DFT results

Task: estimate the PBEsol result for K$_2$Zr$_2$O$_5$ (space group C2/m, monoclinic).
Answer: absorption edge at α = 10 μm⁻¹ 5.021 eV, reflectivity R(λ = 589 nm) 9.673 %, real part of the complex refractive index at 589 nm 1.903, optical constant k at λ = 589 nm 0.000, real part of the complex refractive index at 193 nm 2.428 and optical constant k at λ = 193 nm 1.061

Q: What does r2SCAN give for ordered Mg$_{1.5}$Zn$_{0.5}$Pd (space group Cmmm, orthorhombic)?
A: The formation energy from the elements is -0.5 eV/atom.

Task: estimate the PET-OMAD-S (machine-learned potential) result for ScHf$_2$NbC$_4$ (space group P2/m, monoclinic) (remark: without LO-TO splitting).
Answer: highest-frequency Γ mode without LO–TO splitting 676 cm-1

Task: estimate the PBEsol result for ScTiNb$_2$Si$_2$ (space group Ima2, orthorhombic).
Answer: formation energy from the elements -0.6 eV/atom

Task: estimate the rVV10 result for AgSb2Cl12 (space group P-1).
Answer: average volume per atom 26 Å3/atom

Q: What does WC give for CrPd$_6$Au$_2$ (space group C2/m, monoclinic) (remark: not the ground state)?
A: The calculated electronic band gap is 0.0 eV.

Task: estimate the r²SCAN+D3(BJ)-ATM+SOC result for TaW$_4$ (space group I4/m, tetragonal) (remark: doubtful: it includes the strain energy of another functional's geometry).
Answer: formation energy from the elements -0.1 eV/atom

Task: estimate the HSE06 result for Co7Ag (space group Fm-3m).
Answer: calculated electronic band gap 0.0 eV